HSE gives CdAs₂ (space group Pna2₁, No. 33) a volume of 27.5 Å³ per atom.
GGA-PBEsol predicts that Y₄S₃O₄ (space group Amm2, No. 38) has a volume of 16.4 Å³ per atom.